First-principles data

* monoclinic C2H12ClNNa2O8P2 [No. 11]: r2SCAN+rVV10 elastic constant C44 17.6 GPa, elastic constant C55 10.2 GPa, elastic constant C66 14.6 GPa, elastic constant C15 -2.7 GPa, elastic constant C25 -0.5 GPa, elastic constant C35 2.6 GPa
* tetragonal Ag4SnF10 [No. 87]: r²SCAN F 2p orbital occupancy per atom 5.6, occupied F 2p band center relative to the Fermi level -4.05 eV
* monoclinic Pd2ZrTe3 [No. 11]: r2SCAN+rVV10 average Bader charge of Pd -0.38 e, average Bader charge of Zr 1.70 e, average Bader charge of Te -0.32 e
* monoclinic lithium aluminum tetrafluoride (LiAlF4) [No. 14]: r2SCAN + spin-orbit coupling spin-orbit-induced spin splitting in the valence band 0.00 meV, spin-splitting coefficient αVB 0.00 eV Å, conduction band spin-splitting energy 0.00 meV, conduction-band spin-splitting constant α 0.00 eV Å
* TaNbVO6 [P-31c]: r2SCAN+U elastic shear modulus 114 GPa, E 292 GPa, Poisson ratio 0.28, ρ 6.95 g/cc, bulk modulus 220 GPa, universal elastic anisotropy (AU) 0.47
* orthorhombic Nb2PS10 [No. 18]: r2SCAN+rVV10 elastic shear modulus 11.8 GPa, E 28.6 GPa, Poisson ratio 0.21, ρ 2.76 g/cc, bulk modulus 12.5 GPa, universal elastic anisotropy (AU) 2.5
* orthorhombic silver tetrafluoroaurate (AgAuF4) [No. 70]: HSE06 calculated band gap 3.10 eV
* hexagonal Ca2Sn3O8 [No. 186]: r²SCAN Sn 5s orbital occupancy per atom 0.7, tin 5s band centre (filled states only, valence band top at zero) -5.84 eV, Sn 5p orbital occupancy per atom 0.9, tin 5p band centre (filled states only, valence band top at zero) -3.24 eV, O 2p orbital occupancy per atom 5.1, oxygen 2p band centre (filled states only, valence band top at zero) -1.77 eV